First-principles data

rev-vdW-DF2 gives a SiClF₂ surface species on tetragonal MoSi₂(110) with Mo and Si in the outermost layer (remark: this method missed its lab check) a formation energy relative to HF(g), SiH₄(g), HCl(g) and H₂(g) of -4.70 eV.